r2SCAN predicts that a Ga atom (neighbours O at 1.82, 1.84 and 1.89 Å; H at 1.64 Å; nearest metal In at 3.16 Å; 1.64 Å from the defect) at an O vacancy holding two H (charge 0; as two H on metals; the missing O was bonded to 2 In and 1 Ga; nearest metals Ga at 1.7 Å, In at 2.0 Å, In at 2.4 Å, Ga at 3.3 Å and Zn at 3.8 Å) in low-density amorphous structure of InGaZnO4 at 4.75 grams per cubic centimetre (remark: not checked against measurements; a learned potential made the glass; with the core hole its sign may differ) has an initial-state Ga 1s core-level shift (CLS) from the mean Ga binding energy in the defect-free film of 0.53 eV and an initial-state Ga 1s core-level shift (CLS) from the same atom's binding energy in the pristine structure of 0.71 eV.
r2SCAN predicts that a Ga atom (bonded to 4 O; 3.74 Å from the defect) at interstitial H (charge +1; as a hydroxyl; nearest metals Ga at 2.4 Å, Ga at 2.5 Å, Ga at 2.7 Å, Ga at 3.1 Å and Ga at 3.3 Å) in amorphous Ga2O3 (a-Ga2O3) (remark: not checked against measurements; a learned potential made the glass; includes a lasting rearrangement of the glass; without the cell's charged background, about 0.2 eV higher per unit of positive charge; with the core hole its sign may differ) has an initial-state Ga 1s core-level shift (CLS) from the mean Ga binding energy in the defect-free film of -0.06 eV and an initial-state Ga 1s core-level shift (CLS) from the same atom's binding energy in the pristine structure of 0.04 eV.